Computed values

Q: What does TASK on r2SCAN geometries give for As-doped β-Ga2O3 (C2/m, 4.17% of Ga sites substituted, 1.6×10²¹ cm⁻³) (ordered neutral dopants, site CN = 6 (O neighbors), undoped-host lattice (r2SCAN), site sym. m, w/o SOC) (remark: not checked against measurements; another form is close in energy, and other methods may prefer it)?
A: The calculated band centre of the As s gap band above the VBM is 1.95 eV, the calculated lower edge of the As s gap level relative to the VBM is 1.79 eV, the calculated top of the arsenic s level in the band gap relative to the valence band maximum is 2.04 eV, the degree of filling of the As s level within the gap is 100 % and the As localization of the in-gap As-s level is 29 %.